First-principles data

[LAK ΔSCF on r²SCAN geometries] In-Ga-O in the amorphous phase (In:Ga at. ratio 1:5), O atom (neighbours Ga at 1.87 Å (which has 5 O), Ga at 1.88 Å (4 O), Ga at 1.96 Å (4 O); 2.87 Å from the defect) at an O vacancy (charge +2; the missing O was bonded to 2 In and 2 Ga; nearest metals Ga at 2.0 Å, In at 2.4 Å, In at 3.0 Å, Ga at 3.1 Å and In at 3.3 Å) (remark: not checked against measurements; a learned potential made the glass; includes a lasting rearrangement of the glass; without the cell's charged background, about 0.2 eV higher per unit of positive charge): O 1s core-level binding energy shift relative to the O average in the defect-free film = 0.32 eV
[PBEsol ΔSCF on r²SCAN geometries] hexagonal germanium dioxide, fluorine-for-oxygen substitution (F_O), charge -1, atom: O with 2 Ge at 1.73 to 1.86 Å, 2.7 Å from the defect (remark: such values missed their lab check): O 1s core-level shift relative to the perfect crystal = -1.56 eV
[PBEsol ΔSCF on r²SCAN geometries] TiN(111)/o-Hf₀.₅Zr₀.₅O₂/TiN(111) capacitor, O atom (bonded to 2 Hf at 1.99 to 2.10 Å and 1 Zr at 2.13 Å; 3.6 Å into the orthorhombic Hf0.5Zr0.5O2 from the electrode's outer plane that the polarization points away from) in a stack (remark: atoms' shifts narrowly missed their lab check; one small model of the interface; the stack's own moments are left out; the shift's zero is unsure by a few tenths of an eV): ΔEB(O 1s) relative to the average at 3–5.5 Å from the metal in orthorhombic Hf₀.₅Zr₀.₅O₂ = -0.08 eV, initial-state part of the O 1s shift (relative to the mean line 3 to 5.5 Å from the metal in the orthorhombic Hf0.5Zr0.5O2) = -0.06 eV, final-state (screening) part of the O 1s shift (relative to the mean line 3 to 5.5 Å from the metal in the orthorhombic Hf0.5Zr0.5O2) = -0.02 eV
[LAK ΔSCF on r²SCAN geometries] amorphous Ga-Zn oxide (Ga:Zn = 1:5), O atom (neighbours Zn at 1.92 Å (which has 4 O), Zn at 1.97 Å (4 O), Ga at 1.99 Å (5 O), Zn at 2.08 Å (4 O)), defect-free, quenched sample 1 (remark: not checked against measurements; a learned potential made the glass): O 1s core-level binding energy shift relative to the O average in the defect-free film = -0.19 eV
[r²SCAN ΔSCF] amorphous InGaZnO4 of low density (5.24 g/cm³), O atom (neighbours Ga at 1.87 Å (which has 4 O), Zn at 2.04 Å (4 O), In at 2.25 Å (6 O), In at 2.25 Å (5 O); 3.89 Å from the defect) at an O vacancy holding one H (charge -1; as H on metal; the missing O was bonded to 2 In and 2 Zn; nearest metals Zn at 2.1 Å, In at 2.2 Å, In at 2.3 Å, Zn at 2.3 Å and Ga at 3.4 Å) (remark: not checked against measurements; a learned potential made the glass; it may ionize in a larger cell; metals trap two of the electrons, and in HSE06 such forms are almost never as stable as charge +1; without the cell's charged background, about 0.2 eV higher per unit of positive charge): O 1s core-level binding energy shift relative to the O average in the defect-free film = -0.11 eV
[r²SCAN ΔSCF] Ga₂O₃ in the amorphous phase, O atom (neighbours Ga at 1.81 Å (which has 4 O), Ga at 1.81 Å (4 O); 2.89 Å from the defect) at an O vacancy (charge 0; the missing O was bonded to 3 Ga; nearest metals Ga at 1.4 Å, Ga at 1.5 Å, Ga at 2.3 Å, Ga at 3.2 Å and Ga at 3.6 Å) (remark: not checked against measurements; a learned potential made the glass): O 1s core-level binding energy shift relative to the O average in the defect-free film = -0.80 eV
[PBEsol ΔSCF on r²SCAN+rVV10 geometries] surface-fluorinated (1̄11)-oriented monoclinic HfO₂ (fluorine areal density 18.3 nm⁻²), O atom (bonded to C, and to Hf of the surface) of intact adsorbed Mo(CO)6, coverage 0.76 per nm² (remark: not checked against measurements; the surface is metastable, as it has a lower form; a bond of the surface opens): core-level O 1s binding-energy shift (relative to O bonded to C in gaseous hexacarbonylmolybdenum) = -0.10 eV
[r²SCAN ΔSCF] amorphous InGaZnO_x (In/Ga/Zn molar ratio 3/1/2), O atom (neighbours Zn at 1.85 Å (which has 4 O), In at 2.05 Å (4 O), In at 2.14 Å (6 O); 3.28 Å from the defect) at an O vacancy holding one H (charge +1; as H on metal; the missing O was bonded to 2 In and 1 Ga; nearest metals In at 2.0 Å, In at 2.4 Å, Ga at 2.4 Å, Ga at 3.2 Å and Zn at 3.5 Å) (remark: not checked against measurements; a learned potential made the glass; without the cell's charged background, about 0.2 eV higher per unit of positive charge): O 1s core-level binding energy shift relative to the O average in the defect-free film = -0.47 eV